Computed values

TiSnO$_3$ (titanium tin oxide) (space group I4/m, #87) by r2SCAN+rVV10 → electron effective mass m$_n$* (density of states) 1.3 mₑ, conduction band effective density of states N$_c$ at room temperature 3.9e+19 per cm³, energy separation to the next conduction band 0.73 eV, hole effective mass m$_h$* 0.87 mₑ, effective hole mass for density of states calculations 0.89 mₑ, VB effective density of states at room temperature 2.1e+19 per cm³
ordered CsI$_{0.75}$Cl$_{0.25}$ (space group Cmmm, #65) by r2SCAN+rVV10 → electron effective mass m$_n$* (density of states) 0.37 mₑ, conduction band effective density of states N$_c$ at room temperature 5.6e+18 per cm³, energy separation to the next conduction band 0.20 eV, hole effective mass m$_h$* 5.5 mₑ, effective hole mass for density of states calculations 6.3 mₑ, VB effective density of states at room temperature 4e+20 per cm³
Ba$_2$CuAgSb$_2$ (barium copper silver antimonide) (space group P$\bar{6}$m2, #187) by r2SCAN+rVV10 → electron effective mass m$_n$* (density of states) 1.8 mₑ, conduction band effective density of states N$_c$ at room temperature 6.1e+19 per cm³, energy separation to the next conduction band 0.00 eV, hole effective mass m$_h$* 0.17 mₑ, effective hole mass for density of states calculations 0.33 mₑ, VB effective density of states at room temperature 4.8e+18 per cm³
Rb2Tm2PuS6 (space group C2/m) by r2SCAN+rVV10 → electron effective mass m$_n$* (density of states) 15 mₑ, conduction band effective density of states N$_c$ at room temperature 1.5e+21 per cm³, energy of the next same-spin conduction band above the lowest conduction band 0.19 eV, hole effective mass m$_h$* 2.1 mₑ, effective hole mass for density of states calculations 3.0 mₑ, VB effective density of states at room temperature 1.3e+20 per cm³
Fr$_2$NaGdF$_6$ (francium sodium gadolinium fluoride) (space group Fm$\bar{3}$m, #225) by DFT (r2SCAN) → electron effective mass m$_n$* (density of states) 31 mₑ, conduction band effective density of states N$_c$ at room temperature 4.3e+21 per cm³, energy of the next same-spin conduction band above the lowest conduction band 0.14 eV, ΔE from CBM to opposite-spin CBM 0.49 eV, hole effective mass m$_h$* 20 mₑ, effective hole mass for density of states calculations 20 mₑ
C$_{13}$H$_7$Cl$_3$O$_3$ (space group P$\bar{1}$, #2) by r2SCAN+rVV10 → electron effective mass m$_n$* (density of states) 6.9 mₑ, conduction band effective density of states N$_c$ at room temperature 4.5e+20 per cm³, energy separation to the next conduction band 0.30 eV, hole effective mass m$_h$* 7.9 mₑ, effective hole mass for density of states calculations 6.2 mₑ, VB effective density of states at room temperature 3.9e+20 per cm³
Ca3MgTe4 (space group Cmmm) by r2SCAN+rVV10 → electron effective mass m$_n$* (density of states) 0.73 mₑ, conduction band effective density of states N$_c$ at room temperature 1.6e+19 per cm³, energy separation to the next conduction band 0.00 eV, hole effective mass m$_h$* 0.65 mₑ, effective hole mass for density of states calculations 0.93 mₑ, VB effective density of states at room temperature 2.3e+19 per cm³
SrNi2F8 (space group C2) by r2SCAN+U → electron effective mass m$_n$* (density of states) 5.1 mₑ, conduction band effective density of states N$_c$ at room temperature 2.9e+20 per cm³, energy of the next same-spin conduction band above the lowest conduction band 0.27 eV, ΔE from CBM to opposite-spin CBM 1.51 eV, hole effective mass m$_h$* 3.4 mₑ, effective hole mass for density of states calculations 2.5 mₑ
Cs2CoSiO4 (space group Cmc21) by r2SCAN+U → electron effective mass m$_n$* (density of states) 2.0 mₑ, conduction band effective density of states N$_c$ at room temperature 7e+19 per cm³, energy of the next same-spin conduction band above the lowest conduction band 0.04 eV, hole effective mass m$_h$* 11 mₑ, effective hole mass for density of states calculations 9.4 mₑ, VB effective density of states at room temperature 7.2e+20 per cm³
tetragonal perovskite sodium tantalate by DFT (r2SCAN) → electron effective mass m$_n$* (density of states) 1.5 mₑ, conduction band effective density of states N$_c$ at room temperature 4.5e+19 per cm³, energy separation to the next conduction band 0.00 eV, hole effective mass m$_h$* 1.9 mₑ, effective hole mass for density of states calculations 4.9 mₑ, VB effective density of states at room temperature 2.7e+20 per cm³
InAlP$_2$S$_8$ (space group P222, #16) by r2SCAN+rVV10 → electron effective mass m$_n$* (density of states) 7.7 mₑ, conduction band effective density of states N$_c$ at room temperature 5.3e+20 per cm³, energy separation to the next conduction band 0.14 eV, hole effective mass m$_h$* 1.7 mₑ, effective hole mass for density of states calculations 1.5 mₑ, VB effective density of states at room temperature 4.8e+19 per cm³
C$_{11}$H$_8$F$_7$N$_2$O$_3$PS (space group Pc, #7) by r2SCAN+rVV10 → electron effective mass m$_n$* (density of states) 13 mₑ, conduction band effective density of states N$_c$ at room temperature 1.1e+21 per cm³, energy separation to the next conduction band 0.00 eV, effective hole mass for density of states calculations 29 mₑ, VB effective density of states at room temperature 3.9e+21 per cm³, VB1–VB2 splitting 0.00 eV